HSE06 hybrid DFT predicts that K2MoBrCl6 (P1) has a calculated VBM–CBM gap of 1.33 eV.

r²SCAN+rVV10 gives Tl3Nd2DyS6 (C2/m) (remark: 4f levels left out) a calculated VBM–CBM gap of 1.77 eV.

HSE06 hybrid DFT predicts that CeCrS3 (Pnma) has a calculated VBM–CBM gap of 0.99 eV.

HSE06 hybrid DFT predicts that Ba3Fe2ScO8 (P2/c) has a calculated VBM–CBM gap of 0.14 eV.

r2SCAN meta-GGA predicts that Sr2MnPt7P3 (I-4m2) has a calculated VBM–CBM gap of 0.00 eV.

HSE06 hybrid DFT predicts that HfNbN2 (Pbcm) has a calculated VBM–CBM gap of 0.00 eV.

HSE06 hybrid DFT predicts that Ba2MgSeO6 (Fm-3m) has a calculated VBM–CBM gap of 2.65 eV.

HSE06 hybrid DFT gives Tl3IBrF (P2_1/m) a calculated VBM–CBM gap of 3.21 eV.

HSE06 hybrid DFT predicts that KZrSe2F (P21/m) has a calculated VBM–CBM gap of 1.94 eV.

In the lab, Y2S3 (monoclinic, P21/m) shows a band gap of 2.58 eV. HSE06 hybrid DFT gives Y2S3 (R-3c) a calculated VBM–CBM gap of 3.43 eV.

r²SCAN+rVV10 predicts that Rb2PaI4Cl2 (C2/m) has a calculated VBM–CBM gap of 1.11 eV.

HSE06 hybrid DFT predicts that Tl4Pm3ErS8 (R-3m) (remark: 4f levels left out) has a calculated VBM–CBM gap of 2.08 eV.

HSE06 hybrid DFT gives Rb2TeOF4 (Cmcm) a calculated VBM–CBM gap of 6.57 eV.

r2SCAN meta-GGA gives KLa(SO4)2·H2O (P3_221) a calculated VBM–CBM gap of 5.32 eV.

HSE06 hybrid DFT predicts that HfSnO3 (R-3) has a calculated VBM–CBM gap of 3.03 eV.

HSE06 hybrid DFT gives LiBaLaBr6 (P-31c) a calculated VBM–CBM gap of 5.58 eV.

HSE06 hybrid DFT gives Na2MnIr2S6 (C2/m) a calculated VBM–CBM gap of 0.96 eV.

HSE06 hybrid DFT predicts that Ag2PdO2 (Immm) has a calculated VBM–CBM gap of 1.12 eV.

HSE06 hybrid DFT gives AsO2 (Pc) a calculated VBM–CBM gap of 4.96 eV.

HSE06 hybrid DFT predicts that RbAmCl6 (C2/m) has a calculated VBM–CBM gap of 1.29 eV.

HSE06 hybrid DFT predicts that Ta6O13(TeO3)2 (P6_3/m) has a calculated VBM–CBM gap of 4.37 eV.

HSE06 hybrid DFT predicts that Tl2CuAsO4 (P2_1/c) has a calculated VBM–CBM gap of 2.48 eV.

HSE06 hybrid DFT predicts that Cu2RhO2(SeO4) (C2/c) has a calculated VBM–CBM gap of 0.00 eV.

HSE06 hybrid DFT gives RbNaSe3 (Cmc2_1) a calculated VBM–CBM gap of 1.77 eV.